Simulation summary

KCuCO3 (P21/m) by r2SCAN+rVV10 with independent particles and HSE06's gap, at long wavelengths -> static birefringence Δn (IPA) 0.250, long-wavelength refractive index (IPA) 1.79
In<sub>2</sub>SnI<sub>4</sub> (Cmmm) by r2SCAN+rVV10 with independent particles and HSE06's gap, at long wavelengths -> static birefringence Δn (IPA) 0.029, long-wavelength refractive index (IPA) 2.55
Ba<sub>3</sub>Al<sub>2</sub>Te<sub>6</sub> (C2/c) by r2SCAN+rVV10 with independent particles and HSE06's gap, at long wavelengths -> static birefringence Δn (IPA) 0.069, long-wavelength refractive index (IPA) 2.52
Cs<sub>3</sub>Sn<sub>2</sub>Br<sub>9</sub> (P6<sub>3</sub>mc) by r2SCAN+rVV10 with independent particles and HSE06's gap, at long wavelengths -> static birefringence Δn (IPA) 0.118, long-wavelength refractive index (IPA) 2.01